First-principles data

* CaHg2 (P6/mmm): RPBE + Boltzmann transport with electron-phonon scattering (remark: the same calculation in r2SCAN missed its lab check on Hall coefficients for a constant mean free path) ordinary RH (B ∥ a, B → 0, 295 K) 0.779 ×10⁻¹⁰ m³/C, initial slope dρ_H/dB of the ordinary Hall resistivity at 295 K for B ∥ c (negative if electron-like) 1.63 ×10⁻¹⁰ m³/C, ordinary RH at 295 K (low-field limit, directional average, negative if electron-like) 1.06 ×10⁻¹⁰ m³/C, phonon-limited μH at 295 K (from directional averages) 3.2 cm2/V·s
* Mo3Al2C (P4132), r2SCAN structure: r²SCAN + SOC + Boltzmann transport with a constant relaxation time (remark: the same calculation in r2SCAN missed its lab check on Hall coefficients for a constant mean free path) ordinary RH (295 K, B → 0) 10.8 ×10⁻¹⁰ m³/C
* La2Zn5Pb (Cmcm), at the r2SCAN equilibrium geometry, lattice constants ordered a < c < b: r²SCAN + SOC + Boltzmann transport with a constant relaxation time (remark: the same calculation in r2SCAN missed its lab check on Hall coefficients for a constant mean free path; a component's sign depends on the scattering that is assumed; so anisotropic that a polycrystal's value can lie far from the mean) ordinary RH (B ∥ a, B → 0, 295 K) -6.38 ×10⁻¹⁰ m³/C, ordinary Hall coefficient for B ∥ b and ωcτ ≪ 1 at 295 K (RH < 0 for electrons) -2.03 ×10⁻¹⁰ m³/C, initial slope dρ_H/dB of the ordinary Hall resistivity at 295 K for B ∥ c (negative if electron-like) 4.30 ×10⁻¹⁰ m³/C, ordinary RH at 295 K (low-field limit, directional average, negative if electron-like) -1.37 ×10⁻¹⁰ m³/C
* LiPdIn2 (Fm-3m), cell and coordinates from the r²SCAN meta-GGA: HSE06 + Boltzmann transport with a constant mean free path (remark: the same calculation in r2SCAN missed its lab check) ordinary RH (295 K, B → 0) 2.22 ×10⁻¹⁰ m³/C
* BaRh3Pb6 (Cmcm), r2SCAN structure, axes c < a < b: r²SCAN + SOC + Boltzmann transport with a constant relaxation time (remark: the same calculation in r2SCAN missed its lab check on Hall coefficients for a constant mean free path; the mean Hall coefficient's sign depends on the scattering that is assumed; so anisotropic that a polycrystal's value can lie far from the mean) ordinary RH (B ∥ a, B → 0, 295 K) 4.33 ×10⁻¹⁰ m³/C, ordinary Hall coefficient for B ∥ b and ωcτ ≪ 1 at 295 K (RH < 0 for electrons) 3.00 ×10⁻¹⁰ m³/C, initial slope dρ_H/dB of the ordinary Hall resistivity at 295 K for B ∥ c (negative if electron-like) 4.15 ×10⁻¹⁰ m³/C, ordinary RH at 295 K (low-field limit, directional average, negative if electron-like) 3.83 ×10⁻¹⁰ m³/C
* LaNi2B2C (I4/mmm), cell and coordinates from the r²SCAN meta-GGA: r²SCAN + SOC + Boltzmann transport with a constant mean free path (remark: the same calculation in r2SCAN missed its lab check; a component's sign depends on the scattering that is assumed) ordinary RH (B ∥ a, B → 0, 295 K) -1.20 ×10⁻¹⁰ m³/C, initial slope dρ_H/dB of the ordinary Hall resistivity at 295 K for B ∥ c (negative if electron-like) 0.070 ×10⁻¹⁰ m³/C, ordinary RH at 295 K (low-field limit, directional average, negative if electron-like) -0.774 ×10⁻¹⁰ m³/C